crystal & case & method & remark & 0→1 transition wavenumber (Morse oscillator estimate) [cm-1] \\
\hline
amorphous SiO2 with 4.1 OH per nm² & band of the O-H stretch of weakly hydrogen-bonded OH bonded to Si (one mode per cell) at the reacting site before the step O-H* + O-Ru(C5H5)* → (O)2Ru* + CpH (earlier: RuCp2 binds at O-H and loses Cp as CpH), 1.5 nm² cell & r2SCAN+rVV10 & such values missed their lab check in r2SCAN+rVV10; one small patch, and a learned potential made the glass; rough for a hydrogen-bonded group & 3577 \\